First-principles data

Compound  Symmetry  Case  Theory  Remark  Result
monoclinic ZrO2  P21/c  Ca on Zr's site next to Nb on Zr's site  HSE  the host may rearrange around Ca_Zr–Nb_Zr(+1)  ε(+1/-1) − Ev 1.08 eV; Ec − ε(+1/-1) 4.13 eV
ordered Hf0.75Zr0.25S2  R-3m  N_S defect, Wyck. 18h, x/a = 0.17, y/b = 0.83, z/c = 0.09  r²SCAN+rVV10 with HSE06 band edges  -  ε(0/-1) − Ev 0.03 eV; Ec − ε(0/-1) 1.67 eV
GaAs (gallium(III) arsenide)  -  N_As–N_As complex  HSE  at or just beyond a band edge in HSE06  ε(0/-2) − Ev 1.44 eV; Ec − ε(0/-2) -0.09 eV
Hg2(H4TeO6)(H6TeO6)·2H2O(10-1) surface  P-1  half a layer of H termination above H, HO, O, HO2 (out of HO3), Hg and Te, from the bulk band edges  r²SCAN+rVV10  -  EA 3.2 eV
A15 V3Au(100) surface  -  half a layer of V termination above V2Au  r²SCAN  -  outward relaxation of surface V atoms relative to the slab center -0.09 angstrom
Cs3AsS4 (cesium tetrathioarsenate)  Pnma  V_S defect, Wyckoff site 4c, atomic coordinates 0.21, 0.25, 0.75  r²SCAN+rVV10 with HSE06 band edges  further charges may be stable; From another starting structure this defect rearranged the whole cell, so a lower form exists, its energies are upper limits, and its levels may be wrong  zero-phonon line for electron capture in charge state +1 2.50 eV; E_rel (e⁻ capture at q = +1) 0.89 eV; average phonon energy for electron capture in charge state +1 34 meV; S (Huang–Rhys, lower bound) for e⁻ capture at q = +1 26.3; classical ΔEb for nonradiative electron capture at charge +1 0.73 eV; photoluminescence peak energy for radiative recombination of a conduction-band electron with the defect in charge state +1 1.61 eV
HfO2 (hafnia)  -  Hf vacancy diffusion, monoclinic, q=-4  HSE  not checked against measurements  migration barrier for the shortest hop (3.31 Å) 2.25 eV
GaN (gallium(III) nitride)  -  Li_Ga–Cd_Ga complex  HSE  -  binding energy for Fermi level in the middle of the gap (positive if bound) -0.56 eV; binding energy for Fermi level at the conduction band minimum (positive if bound) -0.95 eV
Tb3Cu3Sb4  I-43d  interstitial Cu  HSE  4f levels left out  ε(+1/0) − Ev 0.58 eV; Ec − ε(+1/0) 0.00 eV
Ba2ZnS3  Pnma  (101) surface, ending in half a plane of Zn over 2 S, from the bulk band edges  r²SCAN+rVV10  -  EA 3.0 eV
Mg3Ta2O8 (magnesium tantalum oxide)  C2/c  (001)-oriented surface, Mg termination above O  r²SCAN  -  surface energy γ 0.9 J m-2
MgMnGa4Se8 (magnesium manganese gallium selenide)  P-4  (102)-oriented surface, MgGa2Se3 termination above Se, from the bulk band edges  r²SCAN+rVV10  -  EA 4.0 eV